Simulation summary

Crystal	Symmetry	System	Theory	Remark	Result
interstitial F at the metastable form of the Σ5 (310)[001] symmetric tilt grain boundary in θ-CuAl2	-	A = 0.91 nm² per solute	RPBE	not checked against measurements	change in Griffith work of interfacial separation per solute atom (Rice-Wang, negative if embrittling), solute at the energetically preferred site on either fracture surface -0.91 eV
bulk Ru	P63/mmc	etch reaction Ru(s) + 3 HCOOH(g) → Ru(HCOO)3(g) + 1.5 H2(g)	r²SCAN+rVV10	-	overall energy of reaction per atom etched 2.31 eV
fluorosilicate glass (SiOF) with 7% F (modelled as Si36F8O68)	-	reaction Si-O + HCl → Si-Cl + H-O of one molecule with one Si-O bond, lowest found in a search over such bonds	r²SCAN on r²SCAN+rVV10 geometries	the same calculation in r2SCAN+rVV10 missed its lab check on reaction energies; the glass is a bond-switching model	overall reaction energy from the free gas molecule and guest-free glass to the product (negative if downhill) -0.02 eV
Cl⁻ production by DEA to gas-phase LaHCl$_2$ with LaHCl as the neutral fragment	-	-	PBE0-D3(BJ)//ωB97X-D3(BJ)	not checked against measurements	thermodynamic energy threshold E$_{thr}$ at 0 K 1.73 eV
α-Si$_3$N$_4$	-	point defect Fe$_{i}$	DD-RSH-CAM	-	shortest Fe–N bond length, q = +2 2.26 Å; shortest Fe–N bond length, q = +1 2.33 Å; shortest Fe–N bond length, q = -1 2.34 Å; shortest Fe–N bond length, q = -3 2.18 Å
amorphous phase of In-Ga-Zn-O with 2:1:1 cation stoichiometry	-	O atom (bonded to 2 In and 1 Ga at 2.02 to 2.06 Å), defect-free quenched configuration #7	r²SCAN with semicore states	such values missed their lab check; a learned potential made the glass	¹⁷O quadrupole coupling C_Q (eQV_zz/h) 5.70 MHz
tetragonal (P42/nmc) ZrO2 with Nd on 6.25% of the cation sites and compensating vacancies on 1.56% of the O sites	-	clamped to the polar phase's (001) plane at +2% biaxial strain, in its own lowest orientation, one quasi-random Zr30Nd2O63 cell	r²SCAN+rVV10	the tetragonal cell is distorted, and is tetragonal only on average	average effective coordination number of Nd 7.5; average bond length of Nd 2.403 Å; average effective coordination number of Zr 6.1; average bond length of Zr 2.135 Å; average effective coordination number of O 3.1; average bond length of O 2.146 Å
substoichiometric polar Pca2_1 Hf$_{0.5}$Zr$_{0.5}$O$_2$ with uncompensated oxygen vacancies occupying 1.56% of the O sublattice	-	(001) film, equibiaxial strain -2%, one SQS realization, cell contents Hf$_{16}$Zr$_{16}$O$_{63}$	DFT-LDA	not checked against measurements	calculated E$_{gap}$ (counting any defect levels) 1.44 eV
Si$_{0.5}$Ge$_{0.5}$(100) fully covered by OH–Si–Ge–H dimers, with the adsorbates on alternating sides of the row	-	etch step (*Ge)(*GeH)(*Si)Si(OH) + HF(g) + HF(g) → (*Ge)(*GeH)SiF(OH) + *SiH + HF(g) (HF breaking the Si-Si back bond, with a second HF as the proton's relay), silicon atom with starting bonds of 1.66 Å to oxygen, 2.36 Å to silicon and 2.40 and 2.47 Å to germanium, losing the 2.36 Å bond, 1.22 nm² simulation cell	HSE06-D3(BJ)//r²SCAN+rVV10 with a ωB97M-V cluster correction	not checked against measurements; a better way to the gas may need less; one random arrangement of the alloy	desorption energy E$_{des}$ of the volatile product 0.45 eV
peroxide defect (q = +2) formed by hole self-trapping in amorphous In-Zn oxide with In:Zn = 1:2	-	on atoms within a few Å of an O site at the top of the valence band, originally bonded to Zn at 1.99 Å, In at 2.12 Å, In at 2.41 Å, Zn at 2.49 Å	r²SCAN	a learned potential made the glass; not checked against measurements, and a related check on crystals missed; one site in one model; the holes would rather be in the valence band	E$_{CBM}$ - E(2+/0) 1.09 eV; E(2+/0) - E$_{VBM}$ -0.22 eV
cubic NiSi$_2$ (nickel silicide)	Fm$\bar{3}$m	freestanding (110) thin film (t = 3.05 nm), 16 monolayers	r²SCAN	-	relaxed d_1,2 (top layer = 1) 1.895 Å; relaxed d_2,3 (top layer = 1) 1.912 Å; relaxed d_3,4 (top layer = 1) 1.893 Å
gaseous ZnEtPh	-	name: ethyl(phenyl)zinc	r²SCAN-D4//ωB97X-D3(BJ)	not checked against measurements; the ion is at best metastable	adiabatic electron affinity (AEA) -0.14 eV; vertical photodetachment energy of the anion 0.67 eV